DFT results

Within r²SCAN+rVV10, L12 LuAl3 (element: Al) is found to have a field gradient Vzz at Al of 2.13 10²¹ V/m², an asymmetry η of the gradient at Al of 0.00, a quadrupole coupling of ²⁷Al of 7.55 MHz and a frequency of ²⁷Al's highest NQR line of 2.27 MHz.

Within r2SCAN meta-GGA, LuAlGeO5 in Pbam (element: Al) is found to have a field gradient Vzz at Al of 2.01 10²¹ V/m², an asymmetry η of the gradient at Al of 0.05, a quadrupole coupling of ²⁷Al of 7.11 MHz and a frequency of ²⁷Al's highest NQR line of 2.13 MHz.

BaAlSiH in P3m1 was studied in r²SCAN+rVV10, where its field gradient Vzz at Al equals 1.29 10²¹ V/m², its asymmetry η of the gradient at Al equals 0.00, its frequency of ²⁷Al's highest NQR line equals 1.37 MHz and its quadrupole coupling of ²⁷Al equals 4.56 MHz.

Within r²SCAN+rVV10, BaAlSi in P-6m2 is found to have a field gradient Vzz at Al of 0.51 10²¹ V/m², an asymmetry η of the gradient at Al of 0.00, a frequency of ²⁷Al's highest NQR line of 0.54 MHz and a quadrupole coupling of ²⁷Al of 1.79 MHz.